First-principles data

a-HfO2 slab with 6.7 surface OH per nm², tris(methylcyclopentadienyl)yttrium adsorbed on a full inhibitor layer of butanethiol (bound by BuSH + OH* → C4H9S* + H2O; 3.3 per nm²), less one molecule per cell,, 1.19 nm² periodic slab, gas held at 10 Pa
functional: transition-state theory on rev-vdW-DF2//r2SCAN+rVV10
remark: not checked against measurements; one patch of a glass that a learned potential made; with estimated vibrations
log10 of the equilibrium fractional coverage by the intact molecule, ignoring reactions (250 °C): -4.1